1. BaPtBiO6 (P312), +0.5% uniaxial strain along [11-20]: MACE-MPA-0 (machine-learned potential) E_strained − E_unstrained 0.106 meV atom⁻¹, applied uniaxial stress (σ > 0 for tension) 0.400 GPa